Computed values

When the (0001) surface of Sc2Al (P63/mmc) is calculated with DFT (r2SCAN), the surface energy γ is 1.5 J m-2.
When a (103) slab of MoNb2Hf (Immm, No. 71) is calculated with DFT (r2SCAN), the surface energy γ is 2.5 J m-2.
We ran DFT (r2SCAN) on a (10-11) slab of Sn2Nb3Ti3 (R32, No. 155) and found that its surface energy γ is 1.7 J m-2.
We ran DFT (r2SCAN) on a (0001) slab of Nb2MgB6 (P6/mmm, No. 191) and found that its surface energy γ is 1.7 J m-2.
We ran DFT (r2SCAN) on a (111) slab of CuZr2Ge4 (Cmcm, No. 63) and found that its surface energy γ is 1.5 J m-2.
We ran r2SCAN+rVV10 on a (010) slab of Cu2SiTe3 (Cc, No. 9) and found that its surface energy γ is 0.5 J m-2.
We ran DFT (r2SCAN) on a (011) slab of Ta2BiO6F (Imma, No. 74) and found that its surface energy γ is 0.7 J m-2.
When a (001) slab of Fe2CaAs2 (I4/mmm, No. 139) is calculated with DFT (r2SCAN), the surface energy γ is 0.6 J m-2.
We ran DFT (r2SCAN) on a (010) slab of Ir2W (Pnma, No. 62) and found that its surface energy γ is 3.1 J m-2.
When a (100) slab of Zr4MgO9 (C2/m, No. 12) is calculated with DFT (r2SCAN), the surface energy γ is 1.0 J m-2.
We ran DFT (r2SCAN) on a (001) slab of AlCuFe (P4/nmm, No. 129) and found that its surface energy γ is 1.8 J m-2.
When the (110) surface of Mn3Ir5 (Cmmm) is calculated with DFT (r2SCAN), the surface energy γ is 2.6 J m-2.
When the (101) surface of P4O7Se (P-1) is calculated with r2SCAN+rVV10, the surface energy γ is 0.1 J m-2.
We ran DFT (r2SCAN) on a (01-18) slab of PbZr4C3 (R-3m, No. 166) and found that its surface energy γ is 1.4 J m-2.
When a (010) slab of TiCrLaCaO6 (Pc, No. 7) is calculated with r2SCAN+U, the surface energy γ is 1.4 J m-2.
When a (101) slab of Cs2N3Cl (P4/mbm, No. 127) is calculated with r2SCAN+rVV10, the surface energy γ is 0.3 J m-2.
When the (201) surface of CaAu3Si (P4/nmm) is calculated with DFT (r2SCAN), the surface energy γ is 0.7 J m-2.
We ran DFT (r2SCAN) on the (201) surface of Ra4Ta4O11 (P4/mmm) and found that its surface energy γ is 1.2 J m-2.
When a (310) slab of ZnCd2Te2Se (Cmc21, No. 36) is calculated with r2SCAN+rVV10, the surface energy γ is 0.4 J m-2.
We ran DFT (r2SCAN) on a (001) slab of Cu3TlS2 (C2/m, No. 12) and found that its surface energy γ is 0.2 J m-2.
When a (105) slab of Pt3Co4 (I4/mmm, No. 139) is calculated with DFT (r2SCAN), the surface energy γ is 2.0 J m-2.
When the (0001) surface of Ba3NiSb2O9 (P63/mmc) is calculated with DFT (r2SCAN), the surface energy γ is 1.0 J m-2.
When the (100) surface of Nd2MgZnAs2O2 (P-4m2) is calculated with r2SCAN+rVV10, the surface energy γ is 1.3 J m-2.
When the (102) surface of YS2 (P21/c) is calculated with DFT (r2SCAN), the surface energy γ is 0.7 J m-2.